Calculated properties

CaK2Se2 in P-3m1, +1.6% biaxial strain in the (10-10) plane | PET-OMat-S (machine-learned potential) | atomic volume: 33 A^3/atom
S2Se4Ti2V in P3m1, #156 | rev-vdW-DF2 | atomic volume: 21 A^3/atom